Computed values

[HSE06] Ti2Mo5Co (space group Pmmm): density of states N(E) averaged over approximately E_F ± 0.2 eV = 0.563 states/eV per atom, spin polarization near the Fermi level = 20.03 %, maximum site-projected spin moment = 1.832 μ_B
[r2SCAN] Mn6Cu2In (space group Immm) (remark: not the ground state; doubtful): density of states N(E) averaged over approximately E_F ± 0.2 eV = 0.721 states/eV per atom